triclinic MnTaO4 (P-1, No. 2) by r2SCAN+U → shear modulus 81 GPa, Young's modulus 211 GPa
monoclinic Zr2MoO6 (C2/m, No. 12) by r2SCAN → shear modulus 107 GPa, Young's modulus 278 GPa